ZnSb2Se in R3m | rVV10 | G_Hill: 15.96 GPa | VRH Young's modulus: 41.27 GPa | second-order elastic constant C11: 74.09 GPa | second-order elastic constant C12: 27.17 GPa | second-order elastic constant C13: 18.84 GPa | second-order elastic constant C33: 39.44 GPa
rhombohedral copper scandium telluride (CuScTe2) in R3m | GGA-PBEsol (remark: doubtful: the gap is so narrow that the bands may be inverted) | conduction-band effective mass: 1.63 m_0
rhombohedral ordered Mg0.4Cd0.6S0.2Se0.8 in R3m, -1.5% biaxial strain in the (0001) plane | HSE | theoretical minimum direct band gap: 1.996 eV
monoclinic potassium lead hafnium telluride (K2PbHfTe4) in P2/m, at 1.5 GPa | DD-PBE0 | theoretical E_g: 0.77 eV
trigonal calcium yttrium silver germanide (CaYAg2Ge2) in P-3m1 | HSE | theoretical E_g: 0.00 eV
cubic intermetallic Ti2TaCd in Fm-3m | MACE-MPA-0 (machine-learned potential) | longitudinal wave speed c_L in a polycrystal: 4.322 km s⁻¹ | S-wave velocity of the polycrystalline material: 2.093 km s⁻¹ | elastic Debye temperature θ_D: 269.5 K
orthorhombic intermetallic RuAl5 in Pmmm | HSE (remark: doubtful: it includes the strain energy of another functional's geometry) | E_f: -0.32 eV/atom
Rb2Pt3Te4 in Fmmm | SCAN | theoretical minimum direct band gap: 1.187 eV
Ni6GaAs in P4/mmm | GGA-PBEsol | lowest optical-branch frequency at the BZ center (negative for an imaginary mode): 127.0 cm⁻¹
trigonal strontium ruthenium iridium selenide (SrRuIrSe6) in P312 | HSE | lowest optical-branch frequency at the BZ center (negative for an imaginary mode): -53.93 cm⁻¹
cubic intermetallic TiRuNiAl in F-43m, on the lattice of TiFeNiAl | r²SCAN | lowest optical-branch frequency at the BZ center (negative for an imaginary mode): 229.9 cm⁻¹
orthorhombic zinc lead tin telluride (ZnPb2Sn2Te5) in Imm2 | SevenNet-l3i5 (machine-learned potential) | E_f: -0.29 eV/atom